DFT results

When V_O defect in a stack of a-HfO2 sandwiched between TiN(001) electrodes, with added O at an areal density of 5.2 nm⁻² (distance to the outermost electrode plane 4.2 Å, interface 1, in am-HfO2, coordination 4 Hf, sheet density 8.6×10¹³ cm⁻²) is calculated with HSE06 (remark: one site in one model; includes a wider rearrangement of the stack; not checked against measurements), the formation energy at the electrode's Fermi level (against O2 molecules) is 3.28 eV, the scavenging energy to move this site's O into the electrode (negative if favourable) (on an inner site of the electrode's N, which is pushed towards the interface or into it) is 3.94 eV and the energy to move this site's O to the nearer interface (negative if favourable) is 1.73 eV.